DFT results

| Crystal | Symmetry | Case | Functional | Remark | Density of states N(E) averaged over approximately EF ± 0.2 eV [states/eV per atom] |
|---|---|---|---|---|---|
| TaRu5Si4 | P4/mmm | (110) surface, 4.1 Å film | r²SCAN+D3(BJ)-ATM+SOC | - | 0.788 |
| Zr4NiCu | I422, tetragonal | (100) face, thickness t = 13.1 Å | LDA | doubtful: the average over energy may be far from the value at the Fermi level itself, and can even change the other way | 1.141 |